DFT results

## TaNbO5 (Pm)
TPSS results
remark: doubtful
mean electron mass: 0.52 m_e

## Pd2GeBi (Cm)
PET-MAD-S 1.6 (machine-learned potential) results
energy of formation: -0.18 eV/atom

## Al7P2As5 (R3m)
GGA-PBE results
volume: 22.7 Å³/atom

## Hf3C2N (C2/m), +2.25% biaxial strain in the (010) plane
PET-OMAD-S (machine-learned potential) results
energy relative to the unstrained cell: 18.58 meV/atom
mean in-plane stress, positive in tension: 10.86 GPa

## InGa3N3As (Cm)
GGA-PBEsol results
density of states within about 0.2 eV of the Fermi level: 0.080 states/eV per atom

## GeSiO4 (P21)
r2SCAN meta-GGA results
volume: 15.4 Å³/atom

## Sc2AlN3 (C2/m)
GGA-PBE results
bulk modulus: 204 GPa

## thenardite (Na2SO4) (Fddd), +3% biaxial strain in the (001) plane
r2SCAN meta-GGA results
remark: doubtful
hole mass (harmonic mean over directions): 6.758 m_e
energy relative to the unstrained cell: 5.565 meV/atom